Simulation summary

alpha-Al2O3 (R-3c, #167), interstitial molybdenum, charge +1, spin 1/2, about Ci symmetry, nucleus: O with 4 Al at 1.87 to 2.11 Å and 1 Mo at 2.14 Å, 2.14 Å from the atom with the most spin, mean of 2 alike; PBEsol on HSE06 geometries; ¹⁷O hyperfine coupling (Axx + Ayy + Azz)/3 0.59 MHz; axial component of the ¹⁷O hyperfine tensor, (A∥ − A_iso)/2 -2.72 MHz; nuclear quadrupole coupling constant of ¹⁷O 1.71 MHz; spin-up minus spin-down electron count in the atom's Voronoi cell 0.021 electrons
baddeleyite-type HfO2, carbon substituting for oxygen neighboring niobium substituting for hafnium, charge +2, spin 1/2, on the O site with 3 Hf at a mean 2.08 Å, about C1 symmetry, nucleus: O with 1 Nb at 1.99 Å and 2 Hf at 2.12 to 2.20 Å, 2.59 Å from the atom with the most spin; DD-PBE0 on HSE06 geometries; ¹⁷O hyperfine coupling (Axx + Ayy + Azz)/3 -12.5 MHz; axial component of the ¹⁷O hyperfine tensor, (A∥ − A_iso)/2 -10.2 MHz; nuclear quadrupole coupling constant of ¹⁷O -1.93 MHz; spin-up minus spin-down electron count in the atom's Voronoi cell 0.066 electrons
monoclinic ZrO2 (P21/c), Ga on Zr's site next to Ti on Zr's site, charge 0, spin 1/2, about C1 symmetry, nucleus: O with 3 Zr at 2.05 to 2.15 Å, 2.66 Å from the atom with the most spin; r2SCAN on HSE06 geometries (remark: a lower, rearranged state exists; in a test radical the isotropic part was over 25% off the all-electron value); ¹⁷O hyperfine coupling (Axx + Ayy + Azz)/3 -4.49 MHz; axial component of the ¹⁷O hyperfine tensor, (A∥ − A_iso)/2 -4.76 MHz
ordered Hf0.5Zr0.5O2 (Pc, #7), nitrogen substituting for oxygen neighboring silicon substituting for hafnium, polar orthorhombic phase, Hf and Zr in alternate (001) planes, charge +2, spin 1/2, on the O site with 2 Hf and 2 Zr at a mean 2.19 Å, about C1 symmetry, nucleus: O with 1 N at 1.36 Å, 1 Zr at 2.15 Å and 1 Hf at 2.24 Å, 1.36 Å from the atom with the most spin; r2SCAN on HSE06 geometries (remark: in a test radical the isotropic part was over 25% off the all-electron value); ¹⁷O hyperfine coupling (Axx + Ayy + Azz)/3 -34.5 MHz; axial component of the ¹⁷O hyperfine tensor, (A∥ − A_iso)/2 -35.8 MHz